DFT results

Task: estimate the DFT-r2SCAN result for CuHg$_{2}$GaS$_{4}$ (I$\bar{4}$, #82).
Answer: average on-site harmonic force constant for copper 62 N/m, average on-site harmonic force constant for mercury 65 N/m, average on-site harmonic force constant for gallium 167 N/m and average on-site harmonic force constant for sulfur 135 N/m

Task: estimate the r2SCAN+rVV10 result for CaSb$_{4}$Te$_{7}$ (P$\bar{3}$m1, #164).
Answer: average on-site harmonic force constant for calcium 68 N/m, average on-site harmonic force constant for antimony 70 N/m and average on-site harmonic force constant for tellurium 67 N/m

Task: estimate the DFT-r2SCAN result for SmBi$_{2}$O$_{4}$Br (P4/mmm, #123).
Answer: average on-site harmonic force constant for samarium 197 N/m, average on-site harmonic force constant for bismuth 205 N/m, average on-site harmonic force constant for oxygen 149 N/m and average on-site harmonic force constant for bromine 33 N/m

Q: What does DFT-r2SCAN give for oxide argyrodite Li$_{6}$O(PO$_{4}$)Br?
A: The average on-site harmonic force constant for lithium is 71 N/m, the average on-site harmonic force constant for phosphorus is 1030 N/m, the average on-site harmonic force constant for oxygen is 299 N/m and the average on-site harmonic force constant for bromine is 47 N/m.